amorphous InGaZnO4 of low density (5.24 g/cm³), Zn atom (bonded to 4 O; to 3 O without the defect; 3.75 Å from the defect) at interstitial H (charge -1; as H on metal; nearest metals Ga at 1.5 Å, Ga at 2.8 Å, Zn at 3.0 Å, Ga at 3.1 Å and Zn at 3.7 Å); r²SCAN (remark: not checked against measurements; a learned potential made the glass; usually not the lowest form at this charge; without the cell's charged background, about 0.2 eV higher per unit of positive charge; with the core hole its sign may differ); initial-state Zn 1s core-level shift (CLS) from the mean Zn binding energy in the defect-free film 0.02 eV; ΔE$_{B}$(Zn 1s, initial state) with respect to the same site in the defect-free cell -0.61 eV